1. Ba<sub>2</sub>AgGa (R3m, no. 160): r²SCAN+rVV10 formation energy from the elements -0.3 eV/atom
2. Ca<sub>4</sub>CdCuO<sub>6</sub> (C2/m, no. 12): MACE-MPA-0 (machine-learned potential) formation energy from the elements -2.3 eV/atom
3. AlScIn<sub>2</sub>N<sub>4</sub> (Cmmm, no. 65): RPA@r²SCAN formation energy from the elements -0.7 eV/atom
4. AgTlSSe (I2<sub>1</sub>2<sub>1</sub>2<sub>1</sub>, no. 24): DFT (LDA) (remark: doubtful: it includes the strain energy of another functional's geometry) formation energy from the elements -0.1 eV/atom